{"formula": "ordered Hf0.5Zr0.5O2", "sg": "Pc", "case": "strontium on the hafnium site neighboring carbon on the oxygen site, polar orthorhombic phase, Hf and Zr in alternate (001) planes, charge -2, on the O site with 2 Hf at 2.12 to 2.24 Å and 2 Zr at 2.15 to 2.26 Å, atom: Hf with 6 O at 2.03 to 2.27 Å and 1 C at 2.11 Å, 2.1 Å from the defect", "xc": "r²SCAN ΔSCF", "remark": "such values missed their lab check, which had only other elements; the frozen core may make Hf's shifts 10 to 20% too large", "binding-energy shift of the Hf 4f photoemission peak from its position in the defect-free material [eV]": -1.21, "initial-state term of ΔEB(Hf 4f) (defective minus perfect crystal) [eV]": -0.96, "screening contribution to the Hf 4f binding-energy shift with respect to the pristine crystal [eV]": -0.25}